Calculated properties

## RbCoNpN3 (P-1)
r2SCAN meta-GGA results
mean Rb Bader volume: 26.6 Å3
mean Co Bader volume: 10.4 Å3
mean Np Bader volume: 17.1 Å3
mean N Bader volume: 16.2 Å3

## Ir$_{5}$Ru$_{2}$Co$_{2}$ (P$\bar{1}$, #2)
r2SCAN meta-GGA results
second-order elastic constant C$_{11}$: 592 GPa
second-order elastic constant C$_{12}$: 192 GPa
second-order elastic constant C$_{13}$: 151 GPa
second-order elastic constant C$_{22}$: 603 GPa
second-order elastic constant C$_{23}$: 164 GPa
second-order elastic constant C$_{33}$: 620 GPa

## CePI (C2/m, #12)
r²SCAN+rVV10 shifted to the HSE06 gap results
static refractive index n(0): 2.82
electronic contribution to the dielectric constant: 7.97
589 nm refractive index: 3.30
long-wavelength Δn: 0.312
birefringence at 589 nm: 1.060
photon energy at which the direct absorption coefficient reaches 1 μm⁻¹: 1.26 eV

## W2RhIr (Pmmm)
r2SCAN meta-GGA results
optical absorption per unit volume of a small spherical particle in water between 400 and 700 nm: 8.5 μm²/μm³
optical absorption per unit volume of a small spherical particle in water between 700 and 1350 nm: 4.2 μm²/μm³